Simulation summary

ScSbSe in No. 129, (110) slab, 8.0 Å film by DFT-LDA → DOS within ~0.2 eV of E_F 0.604 states/eV per atom
ordered Si0.5Sn0.5 in No. 25, neutral vacancy on the Si sublattice (site 3 of 6), 24-atom cell, Si-rich by N12 (remark: doubtful: a label or description may not fit the structure that was computed) → formation energy E_f 0.30 eV
TaTi2Si3 (tantalum titanium silicide) in No. 10 by r²SCAN → V/N 14.9 Å³/atom
intermetallic Ru4CoAl5 in No. 123, (110) slab, 8.3 Å film by r²SCAN → ⟨d_NN⟩ 2.528 Å, slab thickness between the outermost nuclei 6.311 Å, smallest interatomic separation 2.395 Å
BaRh6Ge4 in P-6m2, neutral Ge vacancy (10-fold site), 33-atom cell by GGA-PBEsol → DOS within ~0.4 eV of E_F 0.557 states/eV per atom
intermetallic Ti5V8 in No. 166, neutral interstitial O, 52-atom cell, Ti-rich by HSE (remark: doubtful: it includes the strain energy of another functional's geometry) → formation energy E_f -6.45 eV
intermetallic MgTiAu4 in No. 65, (010) slab, 4.3 Å film by GGA-PBEsol → DOS within ~0.2 eV of E_F 1.060 states/eV per atom
YZrN2 in R-3m, (11-20) surface, 13.2 Å film by HSE (remark: doubtful: it includes the strain energy of another functional's geometry) → surface energy σ 2.60 J/m2